Computed values

Ca2AgGa3 in Cm by DFT (r2SCAN) -> E_f -0.52 eV atom⁻¹
tetragonal La4Cu2F in No. 139 by DFT (r2SCAN) -> E_f -0.83 eV atom⁻¹